Simulation summary

When Nd2SSi in I41/amd is calculated with r2SCAN+rVV10, the V/N is 25.7 Å^3/atom.